Crystal & System & Functional & Remark & Net s spin on the atom (in its PAW sphere) [electrons] & Net p spin on the atom (in its PAW sphere) [electrons] \\
\hline
amorphous InGaZnO4 (cooled at 270 K/ps) & O atom (neighbours Ga at 1.87 Å (which has 4 O), Zn at 1.95 Å (4 O), Zn at 1.95 Å (3 O), Zn at 2.22 Å (5 O); 3.2 Å from the defect) at an O vacancy (charge +1; the missing O was bonded to 1 In and 2 Zn; nearest metals Zn at 1.9 Å, Zn at 2.0 Å, In at 2.7 Å, Ga at 3.6 Å and Zn at 3.6 Å) & r2SCAN & a learned potential made the glass; this form is never the stable one in HSE06 & 0.004 & 0.023 \\